BaSr3Ti4O12(101) slab (P4/mmm), outermost layer O (out of SrO), subsurface TiO (out of TiO2), O (out of SrO), TiO (out of TiO2) and BaO, from the bulk band edges; DFT (r2SCAN); electron affinity χ 4.39 eV
Mg2Cd2TeSe3(101) slab (C2), outermost layer Mg, subsurface Cd2TeSe3, from the bulk band edges; hybrid DFT (HSE06); electron affinity χ 4.02 eV
Ba4HfRu3O12 (R-3m), (01-12) surface, ending in BaO over BaO2, from the bulk band edges; hybrid DFT (HSE06); electron affinity χ 2.47 eV
Ba2HfS4 (I4/mmm), (110) surface, ending in half a plane of S over Ba2HfS2, from the bulk band edges; r2SCAN+rVV10; electron affinity χ 4.77 eV
SnP2N4(010) slab (Cmm2), outermost layer half a layer of SnN2, subsurface 2 P, from the bulk band edges; hybrid DFT (HSE06); electron affinity χ 2.39 eV
BaCaV2O7(100) slab (Pnma), outermost layer O, subsurface Ba, from the bulk band edges; hybrid DFT (HSE06); electron affinity χ 2.66 eV
ZnGeAsP(011) slab (I2_12_12_1), outermost layer half a layer of As, subsurface Zn, from the bulk band edges; DFT (r2SCAN); electron affinity χ 3.52 eV
Zn2SnGeP4(001) slab (I-4), outermost layer half a layer of P, subsurface ZnSn, from the bulk band edges; DFT (r2SCAN); electron affinity χ 4.01 eV